Simulation summary

Crystal	Symmetry	expt.	Theory	Result
CoFeSe4	#10	-	DFT (r2SCAN)	largest atomic magnetic moment 1.12 μ_B; volume magnetization μ_0M 0.11 T; unsigned degree of spin polarisation at E_F 100 %; energy of the lowest non-ferromagnetic order relative to the ferromagnetic state 49 meV per magnetic atom
Tl3GaF6	P21/c	-	r2SCAN+rVV10	enthalpy of formation -2.37 eV/atom
Cs4Sb2Br3Cl9	#160	-	HSEsol	volume per atom 32.3 Å³/atom
silicon dioxide (SiO2)	#169	SiO2 (amorphous, fused quartz): density 2.2 g/cm³ (298 K); SiO2 (phase not stated): cohesive energy 1864.9 kJ/mol (enthalpy of atomisation at 298 K)	DFT (PBE)	ρ_calc 1.93 g/cm³; energy relative to competing phases 6 meV/atom; cohesive energy (E_coh) 6.38 eV/atom